| crystal | space group | method | structural energy difference relative to the Imm2 form [meV per atom] |
|---|---|---|---|
| MgZn₂O₃ (magnesium zinc oxide) | #71 | RPA@r2SCAN | 11.30 |